First-principles data

- gas-phase dissociative ionization e⁻ + Pt(CO)2(py) → Pt(CO)(py) + CO⁺ + 2 e⁻, py: pyridine: ωB97M-V//ωB97X-D3(BJ) (remark: not checked against measurements) thermochemical threshold energy at 0 K 14.78 eV
- gas-phase dissociative electron attachment e⁻ + Zr(OMe)4(PH3) → Zr(OMe)3(PH3) + OCH3⁻: PBE0-D3(BJ)//ωB97X-D3(BJ) (remark: not checked against measurements) thermochemical threshold energy at 0 K 3.14 eV
- the gas-phase dissociative ionization e⁻ + Nb(O)H(OiPr)2 → NbO(OiPr)2⁺ + H + 2 e⁻: r2SCAN-D4//ωB97X-D3(BJ) (remark: not checked against measurements) thermochemical threshold energy at 0 K 9.85 eV
- gas-phase ion-pair formation e⁻ + Mg(OH)(acac) → Mg(acac)⁺ + OH⁻ + e⁻, acac: acetylacetonato: PBE0-D3(BJ)//ωB97X-D3(BJ) (remark: not checked against measurements) thermochemical threshold energy at 0 K 9.12 eV
- the gas-phase ion-pair formation e⁻ + NbCl4(OSiMe3) → NbCl4⁻ + OSiMe3⁺ (rearranged) + e⁻: r2SCAN-D4//ωB97X-D3(BJ) (remark: not checked against measurements) thermochemical threshold energy at 0 K 7.79 eV
- dissociative electron capture by gaseous Cr(C$_{6}$H$_{6}$)(CO)$_{3}$ to form the Cr(CO)$_{3}$⁻ anion and neutral C$_{6}$H$_{6}$: r2SCAN-D4//ωB97X-D3(BJ) (remark: not checked against measurements; the double hybrid and the other functionals disagree; a ground state's spin is unsure) thermochemical threshold energy at 0 K 1.52 eV
- the gas-phase dissociative ionization e⁻ + SbH2(OtBu) → SbH(OtBu) + H⁺ + 2 e⁻: r2SCAN-D4//ωB97X-D3(BJ) (remark: not checked against measurements) thermochemical threshold energy at 0 K 16.21 eV
- gas-phase ion-pair formation e⁻ + WCl5(NEt2) → WCl5⁻ + NEt2⁺ (rearranged) + e⁻: PBE0-D3(BJ)//ωB97X-D3(BJ) (remark: not checked against measurements) thermochemical threshold energy at 0 K 3.95 eV
- gas-phase dissociative ionization e⁻ + Mg(EtCp)F → Mg(EtCp)⁺ + F + 2 e⁻: B2GP-PLYP-D3(BJ)//ωB97X-D3(BJ) (remark: not checked against measurements) thermochemical threshold energy at 0 K 12.49 eV
- the gas-phase dissociative ionization e⁻ + RuH(iPr-amd)(CO)2 → Ru(iPr-amd)(CO)2⁺ + H + 2 e⁻, iPr-amd: N,N'-diisopropylacetamidinato: B2GP-PLYP-D3(BJ)//ωB97X-D3(BJ) (remark: not checked against measurements; a ground state's spin is unsure) thermochemical threshold energy at 0 K 9.83 eV
- gas-phase dissociative ionization e⁻ + MgCl(NEtMe) → MgCl + NEtMe⁺ (rearranged) + 2 e⁻: r2SCAN-D4//ωB97X-D3(BJ) (remark: not checked against measurements) thermochemical threshold energy at 0 K 8.03 eV
- the gas-phase ion-pair formation e⁻ + Ti(NH2)(NMe2)2 → Ti(NH2)(NMe2)⁻ + NMe2⁺ (rearranged) + e⁻: r2SCAN-D4//ωB97X-D3(BJ) (remark: not checked against measurements) thermochemical threshold energy at 0 K 9.22 eV